| Compound | Space group | Method | Heat of formation [eV atom⁻¹] |
|---|---|---|---|
| V3MoSi2 | #42 | PBEsol | -0.45 |